crystal; system; method; result
CoNi; slab model of the (001) surface, ~8 Å thick ({10-11} of the parent hexagonal lattice); HLE17; workfunction 4.96 eV
double perovskite La2NiPtO6(010); 8.5 Å thick film; HSE12s; net spin moment 0.07 μB per atom